* Rb (space group Im-3m), r2SCAN structure: HSE06 + Boltzmann transport with a constant mean free path (remark: the same calculation in r2SCAN missed its lab check) ordinary R<sub>H</sub> (295 K, B → 0) -5.92 ×10⁻¹⁰ m³/C
* Ga<sub>2</sub>V<sub>3</sub>N (space group P4<sub>1</sub>32, cubic), r2SCAN structure: HSE06 + Boltzmann transport with a constant mean free path (remark: the same calculation in r2SCAN missed its lab check; a lower, magnetic state may exist; the mean Hall coefficient's sign depends on the scattering that is assumed) ordinary R<sub>H</sub> (295 K, B → 0) 11.0 ×10⁻¹⁰ m³/C